Calculated properties

Crystal  Symmetry  Case  Method  Surface energy γ [J/m^2]
AlInN5Sc2Y  Imm2  (010) face, 4.6 Å thick film  DFT (r2SCAN)  1.00